Calculated properties

compound, space group, system, theory, remark, result
TaNb2Mn3, P4/mmm, "(110) surface, 6.4 Å film", HSE06, -, WF 4.45 eV
ordered FeSbSe0.75S0.25, P1, -, MACE-MPA-0 (machine-learned potential), -, modulus of rigidity (Hill average) 77.04 GPa; E_Hill 188.5 GPa; highest Γ-point phonon frequency of the simulation cell 342.2 cm⁻¹; mixing energy relative to FeSbSe and FeSbS in the P21/c structure 7.631 meV atom⁻¹; Poisson's ratio (Hill) 0.223; longitudinal sound velocity v_l (polycrystalline) 5.312 km/s
La4Sn2O, I4/mmm, "(100) surface, 4.8 Å film", r2SCAN+D3(BJ)-ATM, -, γ_surf 0.90 J m⁻²
ScTlGeCl6, P312, -, vdW-DF3-opt2, doubtful, orientationally averaged effective hole mass (harmonic average) 5.364 m0
Mg14InBi, P-6m2, "substitutional Ca on the Mg site (next to 1 Bi, 1 In and 10 Mg), substitution level 1/42", r2SCAN, -, cell parameter a 6.452 Å; c 10.30 Å; average distance from the dopant site to its 12 nearest neighbors 3.283 Å; relative variation of the volume per atom 1.340 %
Ti6CN3, P21/m, -, PET-OMat-S (machine-learned potential), without LO-TO splitting, highest optical phonon frequency at Γ 610 cm⁻¹
Ag5Zn2Ga4, C2/m, "(110) surface, 9.0 Å film", r2SCAN, -, WF 4.15 eV
MoCoGa, F-43m, "W substituting for Mo, 1 in 8", r2SCAN+rVV10, -, substitutional energy 0.23 eV
NiFe, I41/amd, "(001) surface, 12.4 Å film", PBEsol+SOC, doubtful: it includes the strain energy of another functional's geometry, γ_surf 2.61 J m⁻²
(010) Ba2HgAsSb surface, P21/m, t_film = 7.1 Å, r2SCAN, -, E_vac − E_VBM 3.54 eV
GdNbO4 (gadolinium niobate), C2/c, "substitutional Ir on the Nb site, substitution level 1/4", r2SCAN, -, cell spin magnetic moment 30 Bohr magnetons; maximum local spin moment 6.939 Bohr magnetons
ordered KC2N2I0.5Br0.5, C2/m, -, r2SCAN, -, density 2.216 g/cm³; average nearest-neighbor distance ⟨d_NN⟩ 1.613 Å; cell parameter a 19.09 Å; b-axis length 4.480 Å; c 7.251 Å; β (conventional cell) 109.9 degrees
(11-20) Mg4Ag3Sn surface, R-3m, t_film = 7.1 Å, r2SCAN, -, WF 3.90 eV
Mo6MnTe6, C2/m, "neutral O interstitial defect, 26 atoms/cell", r2SCAN+rVV10, not the ground state, N(E) within ~0.4 eV of E_F 0.170 states/eV per atom; spin polarization P close to the Fermi level -19.33 %; cell spin magnetic moment 9.711 Bohr magnetons; maximum local spin moment 4.385 Bohr magnetons
ordered In0.875Ga0.125Se, P3m1, "neutral Se vacancy defect (site 8 of 8), 48-atom simulation cell, with respect to the elemental phases", HSE06+D3(BJ), doubtful: it includes the strain energy of another functional's geometry, formation energy E_f 2.82 eV
NaGaSi, P63/mmc, -, PBEsol, doubtful: the gap is so narrow that the bands may be inverted, orientationally averaged effective hole mass (harmonic average) 0.181 m0
TlAsTe2, R-3m, -, SevenNet-l3i5 (machine-learned potential), -, V/N 31.6 Å³ per atom
zincblende beryllium selenide, -, "substitutional Si on the Se site, substitution level 1/27", LDA, "doubtful: the moment doesn't fit the electron count, so bands are partly filled on this k-mesh", cell spin magnetic moment 1.864 Bohr magnetons; maximum local spin moment 0.342 Bohr magnetons
IrZnGa4, I4/mcm, "neutral Zn vacancy defect, 24 atoms/cell", r2SCAN+SOC, -, N(E) within ~0.4 eV of E_F 0.392 states/eV per atom
Sr2OPo, P4/nmm, -, rev-vdW-DF2, -, CBM effective mass 0.33 m0
(10-10) Ca4RhAg3 surface, R-3m, t_film = 7.3 Å, HSEsol, doubtful: it includes the strain energy of another functional's geometry, γ_surf 0.78 J m⁻²
Sc2TeSeCl2, C2/c, -, rev-vdW-DF2, -, E_f -1.83 eV atom⁻¹
KO2Cl, Cmcm, "P substituting for O, 12.5% P", r2SCAN+D3(BJ), -, calculated widest band gap in the vicinity of the Fermi level 1.251 eV; calculated highest occupied to lowest unoccupied eigenvalue gap 1.251 eV
ScBr3 (scandium bromide), R-3, "nanosheet, layer count 1", r2SCAN+D3(BJ), -, E_vac − E_VBM 7.61 eV